With HSE06 on r2SCAN+rVV10 geometries, we obtain for zinc blende Al0.75Sc0.25N with Hf on 8.33% of the cation sites and C on 8.33% of the anion sites (stress-free, one quasi-random Al32Sc12Hf4C4N44 cell) (remark: this method missed its lab check) a theoretical E<sub>g</sub> (counting any defect levels) of 2.82 eV.

Calculations on Sr<sub>2</sub>TiO<sub>4</sub> in the Ruddlesden-Popper structure ((001) film clamped to the lattice of SrMoO3, space group Fmm2) with G0W0@PBEsol on r2SCAN+rVV10 geometries (remark: not checked against measurements) yield a theoretical E<sub>g</sub> of 4.11 eV.